First-principles data

amorphous InGaZnO4 with a low mass density of 4.75 g cm⁻³, In atom (with a share of the trapped electrons; neighbours O at 2.14, 2.14, 2.20 and 2.31 Å; nearest metal Ga at 2.78 Å; 1.9 Å from the defect) at an O vacancy (charge 0; the missing O was bonded to 1 In, 1 Ga and 1 Zn; nearest metals Ga at 1.5 Å, In at 1.9 Å, Zn at 2.2 Å, Ga at 3.3 Å and Ga at 3.4 Å) by LAK on r2SCAN geometries (remark: such values missed their lab check, which had only other elements; a learned potential made the glass; the sign means little, as η is near 1) -> ¹¹⁵In quadrupolar coupling constant C_Q 216 MHz, ηQ 0.91